DFT results

rhombohedral GaAsTe2 (space group No. 166) / MS2 / density of states within about 0.2 eV of the Fermi energy 0.209 states/eV per atom / ⟨vF⟩ 5.635 10⁵ m/s